Simulation summary

Within perturbation theory for the dielectric response (r²SCAN), pyrite-type MgSe2 (Pa-3) is found to have an electronic permittivity behind the polarons of 6.50. tetragonal Zn2GeSe4 (#111) was studied in perturbation theory for the dielectric response (r²SCAN), where its electronic permittivity behind the polarons equals 7.19.